Computed values

formula  space group  system  theory  result
Sr2V6O13  Cm  -  r2SCAN meta-GGA  magnetic moment 0.4 μ_B/atom
Hg$_4$Sn$_2$S$_5$Te  P3m1  pressure: 2 GPa  r²SCAN+D3(BJ)  DOS near E$_F$ (about ±0.4 eV) 0.230 states/eV per atom
InGaSSe  -  sheet  revPBE  mean 2D Young's modulus 55.63 N/m
PbMnAs2  R3m  at 4 GPa  DFT (PBEsol)  a 4.079 angstrom; lattice parameter c 20.15 angstrom; theoretical density 7.068 g/cc; average nearest-neighbour interatomic distance 2.429 angstrom; mean distance d$_{avg}$ of the 4 nearest atoms from the Mn site 2.356 angstrom